We ran ωB97M-V//ωB97X-D3(BJ) on gaseous CrO2 (name: chromium dioxide) and found that its ground-state spin multiplicity (2S + 1) is 3. We ran ωB97M-V//ωB97X-D3(BJ) on gaseous W(CO)4(CNMe)⁺ (cation of: tetracarbonyl(methyl isocyanide)tungsten) and found that its ground-state spin multiplicity (2S + 1) is 2. When gaseous TaCl2Br2⁻ (anion of: dibromodichlorotantalum) is calculated with ωB97M-V//ωB97X-D3(BJ), the ground-state spin multiplicity (2S + 1) is 3. When gaseous NiI(NH2)⁻ (anion of: amidoiodonickel) is calculated with ωB97M-V//ωB97X-D3(BJ), the ground-state spin multiplicity (2S + 1) is 2.